According to DFT-r2SCAN, substitutional calcium on the yttrium site in lanthanum yttriate (No. 156) (25% Ca doping) (remark: doubtful) has a total spin magnetic moment of the cell of 0.002 μB and a maximum local spin moment of 0.001 μB.

At the mBJ level, a neutral vacancy on the fluorine sublattice (site 4 of 4) in Mg3CdF8 (No. 10) (calculated in a cell of 24 atoms) shows a total spin magnetic moment of the cell of 1 μB and a maximum local spin moment of 0.189 μB.

At the DFT-PBE level, substitutional tin on the antimony site in potassium metaantimonate (No. 148) (1 in every 8 substituted) shows a total spin magnetic moment of the cell of 1 μB and a maximum local spin moment of 0.116 μB.

According to HSEsol, substitutional germanium on the nitrogen site (site 5 of 6) in In2Ga3AlN6 (No. 156) (4.17% Ge doping) (remark: doubtful) has a total spin magnetic moment of the cell of 0.318 μB and a maximum local spin moment of 0.027 μB.

At the DFT-PBE level, a neutral vacancy on the carbon sublattice (site 3 of 6) in SnSi5C6 (No. 156) (calculated in a cell of 48 atoms) (remark: doubtful: the moment doesn't fit the electron count, so bands are partly filled on this k-mesh) shows a total spin magnetic moment of the cell of 1.125 μB and a maximum local spin moment of 0.188 μB.

According to DFT-r2SCAN, substitutional bismuth on the selenium site in K2CdSe2O6 (No. 166) (1 in every 8 substituted) has a total spin magnetic moment of the cell of 1 μB and a maximum local spin moment of 0.219 μB.

According to DFT-r2SCAN, substitutional selenium on the bromine site (site 1 of 2) in Li3Cl2Br (No. 156) (25% Se doping) (remark: doubtful: the moment doesn't fit the electron count, so bands are partly filled on this k-mesh) has a total spin magnetic moment of the cell of 0.889 μB and a maximum local spin moment of 0.536 μB.

According to DFT-PBEsol, substitutional antimony on the hafnium site in HfSnO4 (No. 141) (1 in every 4 substituted) (remark: doubtful) has a total spin magnetic moment of the cell of 0.107 μB and a maximum local spin moment of 0.014 μB.

At the DFT-PBE level, substitutional fluorine on the oxygen site (next to 1 Ti) in Ba2ZrTiO6 (No. 99) (1 in every 24 substituted) (remark: doubtful) shows a total spin magnetic moment of the cell of 0.000 μB and a maximum local spin moment of 0.000 μB.

At the DFT-PBEsol level, substitutional carbon on the nitrogen site (site 4 of 8) in GeSi2N4 (No. 6) (1 in every 16 substituted) shows a total spin magnetic moment of the cell of 1 μB and a maximum local spin moment of 0.367 μB.

At the PBE+D3(BJ) level, a neutral Al vacancy in GaAlP2 (P3m1) (36-atom cell) shows a total spin magnetic moment of the cell of 1.074 μB and a maximum local spin moment of 0.436 μB.

At the DFT-PBE level, a neutral gallium-on-arsenic antisite defect in cubic gallium monoarsenide (calculated in a cell of 54 atoms) (remark: doubtful: the moment doesn't fit the electron count, so bands are partly filled on this k-mesh) shows a total spin magnetic moment of the cell of 0.749 μB and a maximum local spin moment of 0.074 μB.

At the PBE+D3(BJ) level, a neutral vacancy on the nitrogen sublattice (site 8 of 8) in GeSi5N8 (No. 6) (calculated in a cell of 28 atoms) (remark: doubtful) shows a total spin magnetic moment of the cell of 0.000 μB and a maximum local spin moment of 0.000 μB.

According to DFT (LDA), substitutional antimony on the selenium site in Hf3S4Se2 (No. 164) (1 in every 8 substituted) (remark: doubtful: the moment doesn't fit the electron count, so bands are partly filled on this k-mesh) has a total spin magnetic moment of the cell of 0.556 μB and a maximum local spin moment of 0.222 μB.

According to optB88-vdW, substitutional nitrogen on the carbon site (site 4 of 5) in carborundum (No. 156) (5% N doping) (remark: doubtful) has a total spin magnetic moment of the cell of 0.099 μB and a maximum local spin moment of 0.009 μB.

According to PBEsol+D3(BJ), substitutional arsenic on the selenium site (3-fold site) in BiSbSeTe2 (No. 8) (1 in every 6 substituted) (remark: doubtful) has a total spin magnetic moment of the cell of 0.001 μB and a maximum local spin moment of 0.000 μB.

According to DFT-PBE, a neutral P vacancy in K4ZnP2 (R-3m) (under +1% of biaxial strain in the (0001) plane, 28-atom cell) (remark: doubtful) has a total spin magnetic moment of the cell of 0.000 μB and a maximum local spin moment of 0.000 μB.

According to r²SCAN+rVV10, a neutral C interstitial in Si5C3 (P-43m) (32-atom cell) has a total spin magnetic moment of the cell of 2 μB and a maximum local spin moment of 0.375 μB.

At the HSE03 level, substitutional zinc on the indium site in InGa3S4 (No. 156) (1 in every 4 substituted) (remark: doubtful) shows a total spin magnetic moment of the cell of 0.500 μB and a maximum local spin moment of 0.043 μB.

According to DFT-r2SCAN, substitutional indium on the silicon site (6-fold site) in γ-trisilicon tetranitride (No. 227) (1 in every 12 substituted) (remark: doubtful: the moment doesn't fit the electron count, so bands are partly filled on this k-mesh) has a total spin magnetic moment of the cell of 0.555 μB and a maximum local spin moment of 0.071 μB.

At the DFT-PBE level, a neutral Zn vacancy in MgZnGe2O6 (Pmc21) (40-atom cell) shows a total spin magnetic moment of the cell of 2 μB and a maximum local spin moment of 0.287 μB.

According to DFT-PBE, substitutional oxygen on the nitrogen site in Al6C3N2 (No. 166) (1 in every 6 substituted) (remark: doubtful: the moment doesn't fit the electron count, so bands are partly filled on this k-mesh) has a total spin magnetic moment of the cell of 0.555 μB and a maximum local spin moment of 0.013 μB.

At the DFT-r2SCAN level, substitutional phosphorus on the oxygen site (next to 1 W) in MoWO6 (No. 99) (doped with 16.7% phosphorus and biaxially strained by +1.5% in the (001) plane) shows a total spin magnetic moment of the cell of 1.08 μB and a maximum local spin moment of 0.476 μB.

According to DFT-PBEsol, Si6CN7 (No. 6) (mid pair) (remark: doubtful: the moment doesn't fit the electron count, so bands are partly filled on this k-mesh) has a total spin magnetic moment of the cell of 1.5 μB and a maximum local spin moment of 0.332 μB.

According to DFT-PBEsol, a neutral lithium interstitial defect in Ba3AlNbO7 (No. 107) (calculated in a cell of 24 atoms) (remark: doubtful) has a total spin magnetic moment of the cell of 0.123 μB and a maximum local spin moment of 0.045 μB.

According to DFT-r2SCAN, a neutral tin-on-iodine antisite defect in vacancy-ordered double perovskite cesium hexaiodostannate(IV) (calculated in a cell of 36 atoms) (remark: doubtful: the moment doesn't fit the electron count, so bands are partly filled on this k-mesh) has a total spin magnetic moment of the cell of 0.501 μB and a maximum local spin moment of 0.041 μB.

At the PBE+D3 level, substitutional boron on the silicon site in silicon(IV) oxide (No. 141) (1 in every 10 substituted) shows a total spin magnetic moment of the cell of 0.990 μB and a maximum local spin moment of 0.226 μB.

According to PBE+D3(BJ), a neutral Mo vacancy (site 3 of 3) in WMo3S4Se4 (P3m1) (36-atom cell) (remark: doubtful) has a total spin magnetic moment of the cell of 0.201 μB and a maximum local spin moment of 0.068 μB.

At the DFT-PBE level, a neutral Cd vacancy in CdHfO3 (R3c) (70-atom cell) (remark: doubtful: the moment doesn't fit the electron count, so bands are partly filled on this k-mesh) shows a total spin magnetic moment of the cell of 0.684 μB and a maximum local spin moment of 0.041 μB.

According to DFT-r2SCAN, substitutional lead on the indium site in w-indium mononitride (25% Pb doping) (remark: doubtful) has a total spin magnetic moment of the cell of 0.094 μB and a maximum local spin moment of 0.043 μB.

According to DFT-PBE, a neutral vacancy on the phosphorus sublattice (site 2 of 3) in Ga3AlP3As (No. 160) (calculated in a cell of 32 atoms) (remark: doubtful) has a total spin magnetic moment of the cell of 0.126 μB and a maximum local spin moment of 0.011 μB.

At the DFT-r2SCAN level, substitutional nitrogen on the oxygen site in Sr2MgReO6 (No. 225) (1 in every 24 substituted) shows a total spin magnetic moment of the cell of 3 μB and a maximum local spin moment of 0.421 μB.